Simulation summary

PtAgBi2O6 [R3, #146] | GGA-PBEsol | a 5.755 angstrom | unit-cell edge length c 15.13 angstrom
BaPd6Si4 [P-6m2, #187], In replacing Si (8-fold site), 1 of 12 replaced | BEEF-vdW | N(E) within ~0.4 eV of EF 0.416 states/eV per atom